Crystal	Space group	Functional	Result
orthorhombic RuIBr$_{2}$	Amm2	r2SCAN+rVV10	plasma energy ħω_p 0.67 eV; root mean square (RMS) electron velocity on the Fermi surface 1.21 ×10⁵ m/s; ρ$_{0λ}$ product 174 ×10⁻¹⁶ Ω m²; minimum unscreened plasma frequency 0.59 eV; largest intraband plasma frequency 0.78 eV; product of bulk resistivity and mean free path (ρ$_{0λ}$) along the optimal axis 157 ×10⁻¹⁶ Ω m²
Rh2SmB2C	I4/mmm, tetragonal	r2SCAN meta-GGA	ρλ along the worst axis 15.7 ×10⁻¹⁶ Ω m²
orthorhombic InAu$_{3}$Mg$_{2}$La$_{3}$	Amm2	r2SCAN meta-GGA	interband contribution to ε$_{2}$ at 0.5 eV 53; interband contribution to ε$_{2}$ at 0.75 eV 42; interband contribution to ε$_{2}$ at 1 eV 35; interband contribution to ε$_{2}$ at 1.25 eV 31; interband contribution to ε$_{2}$ at 1.5 eV 27; interband contribution to ε$_{2}$ at 2 eV 20
Li4MnIrO6	C2	HSE06 hybrid DFT	maximum absolute local magnetic moment on Mn (atomic-sphere integration) 2.70 μB; maximum absolute local magnetic moment on Ir (atomic-sphere integration) 0.50 μB; maximum absolute local magnetic moment on O (atomic-sphere integration) 0.12 μB